crystal; system; theory; nuclear quadrupole coupling constant of ¹¹B [MHz]; site spin magnetisation (Voronoi-cell integration) [electrons]
c-boron nitride; Ni replacing B (Ni_B), charge +1, spin 1, about Cs symmetry, nucleus: B with 4 N at 1.55 to 1.56 Å, 2.63 Å from the atom with the most spin, mean of 3 alike; r²SCAN on HSE06 geometries; 0.43; 0.005